DFT results

wurtzite AlN with Ge on 6.25% of the cation sites and compensating vacancies on 2.08% of the cation sites, stress-free, one quasi-random Al44Ge3N48 cell, uniform polarization reversal through the layered hexagonal structure by r2SCAN+rVV10 (remark: not checked against measurements) => ferroelectric switching energy barrier 226.3 meV per formula unit, energy offset of the reversed-polarization state from the starting state, without dopant migration 1.7 meV per formula unit, Ps along c (ΔP/2) 134.7 μC cm⁻²
ZnO in the B4 (wurtzite) structure, (0001)-oriented film at +1% epitaxial strain, biaxial, uniform switching through the hexagonal layered (h-BN-type) phase by r²SCAN (remark: not checked against measurements) => ferroelectric switching energy barrier 199.0 meV per formula unit